Simulation summary

Task: estimate the r2SCAN meta-GGA result for Hf5 Pt3 [#115] (on the lattice of Ti5Pt3) (remark: doubtful).
Answer: mean density of states in a window of roughly ±0.2 eV centred on E_F 0.515 states/eV per atom

Task: estimate the AM05+SOC result for S1 Sb3 Sc4 [#65] (on the lattice of Sc4As3S).
Answer: mean density of states in a window of roughly ±0.2 eV centred on E_F 0.326 states/eV per atom

Task: estimate the AM05 result for Ga1 Rh1 Sr1 [#129] (+0.75% biaxial strain in the (001) plane).
Answer: mean density of states in a window of roughly ±0.2 eV centred on E_F 0.300 states/eV per atom, strain-induced change in total energy 0.900 meV per atom and avg. in-plane stress (+ = tension) 0.930 GPa

Task: estimate the HSE06 hybrid DFT result for Nb2 Ru1 [#164].
Answer: mean density of states in a window of roughly ±0.2 eV centred on E_F 0.317 states/eV per atom, G_Hill 104.3 GPa, E_VRH 273.4 GPa, second-order elastic constant C11 372.0 GPa, second-order elastic constant C12 162.0 GPa and second-order elastic constant C13 186.9 GPa